Task: estimate the r2SCAN+D3(BJ) result for an atomically thin sheet of ordered GaTe0.5Se0.5 (space group P3m1, No. 156) (2 layers) (remark: doubtful).
Answer: electron affinity 3.7 eV

Task: estimate the r2SCAN meta-GGA result for the (010) surface of Li5NBr2 (space group Immm) (9.0 Å film).
Answer: electron affinity 1.5 eV

Q: What does r2SCAN meta-GGA give for the (11-20) Al4P2AsSb surface (space group P3m1, No. 156) (6.0 Å film)?
A: The electron affinity is 4.4 eV.

Q: What does r2SCAN meta-GGA give for the (10-10) LiRhSe2 surface (space group P-3m1, No. 164) (16.3 Å film)?
A: The electron affinity is 5.2 eV.

Q: What does DFT (PBEsol) give for the (100) Ba4SbBiO surface (space group I4mm, No. 107) (10.4 Å film)?
A: The electron affinity is 1.8 eV.

Task: estimate the mBEEF result for an atomically thin sheet of ZnPS3.
Answer: electron affinity 3.2 eV

Q: What does r2SCAN meta-GGA give for the (11-20) ordered Rb0.5K2.5P surface (space group P3m1, No. 156) (5.7 Å film)?
A: The electron affinity is 1.6 eV.

Task: estimate the HSE06+D3(BJ) result for an atomically thin sheet of TiMo2S5Se (space group Cm, No. 8) (2 layers) (remark: doubtful: this k-mesh is coarse for a metal).
Answer: electron affinity 5.9 eV

Q: What does MS1 give for an atomically thin sheet of ScSbSeTe2 (space group C2/m, No. 12) (1 layer)?
A: The electron affinity is 4.1 eV.

Task: estimate the r2SCAN+SOC result for the (11-20) surface of CaHgO2 (space group R-3m) (3.6 Å film).
Answer: electron affinity 2.4 eV

Task: estimate the HSEsol result for the (101) Ra2TeH2 surface (space group I4/mmm, No. 139) (12.7 Å film).
Answer: electron affinity 0.7 eV

Task: estimate the HSE06 hybrid DFT result for the (100) In2STe2 surface (space group Imm2, No. 44) (4.4 Å film).
Answer: electron affinity 3.5 eV

Q: What does HSE06 hybrid DFT give for a (11-20)-oriented film of TlCdInBr6 (about 10 Å thick, with I for the outermost Br)?
A: The electron affinity is 3.7 eV.

Task: estimate the r2SCAN meta-GGA result for the (11-20) surface of Cs5CuBi2 (space group R-3m) (16.1 Å film).
Answer: electron affinity 1.7 eV

Q: What does N12-SX give for a (110)-oriented film of ordered Hg0.5Zn0.5S (about 8 Å thick (on the ordered crystal's own axes), with Se for the outermost S)?
A: The electron affinity is 3.7 eV.

Task: estimate the WC result for the (11-20) surface of Sr2AgO2Br (space group R-3m) (4.0 Å film).
Answer: electron affinity 1.1 eV